Simulation summary

Within r2SCAN, Tl₂Ba in #194 is found to have a phonon-limited resistivity at 300 K of 42.3 μΩ cm.

Within PBEsol, Pd₂RbAs₂ in #12 is found to have a phonon-limited resistivity at 300 K of 44.9 μΩ cm.

Bi₃YLa₂Te₂ in #139 was studied in PBEsol, where its phonon-limited resistivity at 300 K equals 20.1 μΩ cm.

ThBiSb in I4/mmm was studied in r2SCAN, where its phonon-limited resistivity at 300 K equals 16.3 μΩ cm.

NiPdZn2 in I4/mmm was studied in r2SCAN, where its phonon-limited resistivity at 300 K equals 3.9 μΩ cm.

Cd₂MgY in #225 was studied in r2SCAN, where its phonon-limited resistivity at 300 K equals 11.0 μΩ cm.

BiHf in #129 was studied in r2SCAN, where its phonon-limited resistivity at 300 K equals 29.5 μΩ cm.

Within PBEsol, AlNi₂Si₃ in #115 is found to have a phonon-limited resistivity at 300 K of 5.9 μΩ cm.

Hg₂Pt in #123 was studied in PBEsol, where its phonon-limited resistivity at 300 K equals 8.2 μΩ cm.

Within r2SCAN, Zr₄C₃O in #221 is found to have a phonon-limited resistivity at 300 K of 20.7 μΩ cm.

Within PBEsol, OsTiB in #189 is found to have a phonon-limited resistivity at 300 K of 51.6 μΩ cm.

Within PBEsol, Be₂IrNi in #225 is found to have a phonon-limited resistivity at 300 K of 3.3 μΩ cm.